Compound & Space group & Theory & Formation energy from the elements [eV atom⁻¹] \\
\hline
La3Th2Te4I2 & R-3m & vdW-DF3-opt2 & -1.4 \\
BaZnPF & P4/nmm & r²SCAN & -2.1 \\